Within LDA, B3 hafnium mononitride (remark: doubtful: it includes the strain energy of another functional's geometry) is found to have a relative energy (rocksalt phase = 0) of 393.8 meV per atom.
hexagonal ScAs (scandium arsenide) in P6_3/mmc (started as wurtzite) was studied in WC (remark: doubtful: it includes the strain energy of another functional's geometry), where its relative energy (rocksalt phase = 0) equals 261.1 meV per atom.
Within WC, CsCl-type lead(II) telluride (remark: doubtful: it includes the strain energy of another functional's geometry) is found to have a relative energy (rocksalt phase = 0) of 190.0 meV per atom.
Within LDA, tetragonal YN (yttrium mononitride) in P4/nmm (remark: doubtful: it includes the strain energy of another functional's geometry) is found to have a relative energy (rocksalt phase = 0) of 501.1 meV per atom.
Within optB88-vdW, orthorhombic GeS (germanium monosulfide) in Ibam (remark: doubtful: it includes the strain energy of another functional's geometry) is found to have a relative energy (rocksalt phase = 0) of 68.59 meV per atom.
hexagonal GeTe (germanium monotelluride) in P6_3mc was studied in CHGNet 0.3.0 (machine-learned potential), where its relative energy (rocksalt phase = 0) equals 122.6 meV per atom.
RbF in P63/mmc was studied in LDA, where its relative energy (rocksalt phase = 0) equals 79.64 meV per atom.
Within PBE, wurtzite magnesia in P6_3mc (remark: doubtful: it includes the strain energy of another functional's geometry) is found to have a relative energy (rocksalt phase = 0) of 70.31 meV per atom.